Calculated properties

Formula  Space group  Theory  ΔEf [eV per atom]
CsMoI4  C2/m  r2SCAN+rVV10  -0.80